Simulation summary

| compound | case | method | remark | result |
|---|---|---|---|---|
| amorphous Ga-Zn oxide (Ga:Zn = 1:1) | Zn atom (bonded to 3 O and 1 H; to 4 O without the defect; 2.05 Å from the defect) at an O vacancy holding two H (charge +2; as one H on metal and a hydroxyl; the missing O was bonded to 1 Ga and 2 Zn; nearest metals Ga at 1.7 Å, Zn at 2.1 Å, Zn at 2.1 Å, Zn at 2.9 Å and Zn at 3.8 Å) | DFT (r2SCAN) | such values missed their lab check; a learned potential made the glass | quadrupole coupling C_Q of ⁶⁷Zn -31.6 MHz; field-gradient asymmetry η 0.87 |
| amorphous In-Zn mixed oxide with a molar In-to-Zn ratio of 1:1 | Zn atom (bonded to 4 O; 3.15 Å from the defect) at interstitial H (charge -1; as H on metal; nearest metals In at 1.8 Å, Zn at 2.6 Å, In at 3.1 Å, Zn at 3.1 Å and Zn at 3.1 Å) | LAK on r²SCAN geometries | such values missed their lab check; a learned potential made the glass; usually not the lowest form at this charge | quadrupole coupling C_Q of ⁶⁷Zn 22.6 MHz |